The point defect Mo_Zr in monoclinic O2Zr (charge -1, spin 3/2, about C1 symmetry, nucleus: Zr with 7 O at 2.06 to 2.27 Å, 3.18 Å from the atom with the most spin) was studied in PBEsol on HSE06 geometries (remark: hardly checked against measurements for such a metal; the isotropic part is numerically unsure by about 3 MHz; the isotropic part lacks core polarization), where its isotropic ⁹¹Zr hyperfine coupling a equals -5.13 MHz.
Within HSE06, W_Hf–V_Hf in ordered Hf0.5Zr0.5O2 (Pc) (polar orthorhombic phase, Hf and Zr in alternate (001) planes, charge -3, spin 1/2, about C1 symmetry, nucleus: Zr with 7 O at 2.03 to 2.26 Å, 3.42 Å from the atom with the most spin) (remark: hardly checked against measurements for such a metal; the isotropic part is numerically unsure by about 3 MHz; the isotropic part lacks core polarization) is found to have an isotropic ⁹¹Zr hyperfine coupling a of -7.17 MHz.
Zr on Hf's site next to interstitial N in monoclinic HfO2 (P21/c) (charge 0, spin 1/2, about C1 symmetry, nucleus: Zr with 7 O at 2.05 to 2.32 Å and 1 N at 2.73 Å, part of the defect, 2.73 Å from the atom with the most spin) was studied in DD-PBE0 on HSE06 geometries (remark: this charge is never the stable one; the isotropic part is numerically unsure by about 3 MHz; the isotropic part lacks core polarization), where its isotropic ⁹¹Zr hyperfine coupling a equals 6.24 MHz.
P_Si–V_O in O4SiZr (I4_1/amd) (charge 0, spin 1/2, about Cs symmetry, nucleus: Zr with 7 O at 2.15 to 2.29 Å, with the most spin) was studied in DD-PBE0 on HSE06 geometries (remark: hardly checked against measurements for such a metal; much of the isotropic part may be the PAW potential's error; the isotropic part is numerically unsure by about 3 MHz; the orbital term is left out, and may be large; the isotropic part lacks core polarization), where its isotropic ⁹¹Zr hyperfine coupling a equals 49.6 MHz.